Simulation summary

When YScSb2 (space group P-3m1) is calculated with DFT (r2SCAN), the cell parameter a is 4.256 Å, the c-axis length is 7.227 Å, the ρ is 5.529 g/cm³, the mean nearest-neighbour (NN) spacing is 3.019 Å and the shortest nearest-neighbor distance is 2.986 Å.